1. (001) La3Y13O24 surface in C2, No. 5, top layer La3YO6, then YO2, from the bulk band edges: r²SCAN IP 4.22 eV